Ga2O3 in the amorphous state, Ga atom (with a share of the trapped electrons; neighbours O at 1.88, 1.98 and 2.04 Å; nearest metal Ga at 2.63 Å; 1.52 Å from the defect) at an O vacancy (charge 0; the missing O was bonded to 3 Ga; nearest metals Ga at 1.5 Å, Ga at 1.6 Å, Ga at 2.5 Å, Ga at 3.3 Å and Ga at 3.3 Å) by HSE06 on r2SCAN geometries (remark: such values missed their lab check; a learned potential made the glass) -> ⁷¹Ga NMR quadrupolar coupling parameter C_Q -30.0 MHz, electric-field-gradient (EFG) asymmetry η 0.73
low-density a-InGaZnO4 (ρ = 5.53 g/cm³), Ga atom (bonded to 4 O; 4.00 Å from the defect) at interstitial H (charge +1; as a hydroxyl; nearest metals Ga at 2.4 Å, In at 2.7 Å, Ga at 2.8 Å, Zn at 2.9 Å and Ga at 2.9 Å) by HSE06 on r2SCAN geometries (remark: such values missed their lab check; a learned potential made the glass) -> ⁷¹Ga NMR quadrupolar coupling parameter C_Q 13.3 MHz
amorphous In-Ga-Zn-O (In:Ga:Zn = 2:1:1), Ga atom (neighbours O at 1.89, 1.92, 1.99 and 2.08 Å; H at 1.58 Å; nearest metal Zn at 2.88 Å; 1.58 Å from the defect) at an O vacancy holding two H (charge 0; as two H on metals; the missing O was bonded to 2 Ga and 1 Zn; nearest metals Ga at 1.9 Å, Zn at 1.9 Å, Ga at 2.2 Å, Ga at 2.8 Å and In at 3.6 Å) by HSE06 on r2SCAN geometries (remark: such values missed their lab check; a learned potential made the glass; includes a lasting rearrangement of the glass; the sign means little, as η is near 1) -> ⁷¹Ga NMR quadrupolar coupling parameter C_Q -22.6 MHz, electric-field-gradient (EFG) asymmetry η 0.97
amorphous In-Ga mixed oxide with a molar In-to-Ga ratio of 1:2, Ga atom (bonded to 5 O at 1.86 to 2.02 Å), defect-free, melt-quenched sample 1 by HSE06 on r2SCAN geometries (remark: such values missed their lab check; a learned potential made the glass) -> ⁷¹Ga NMR quadrupolar coupling parameter C_Q 15.5 MHz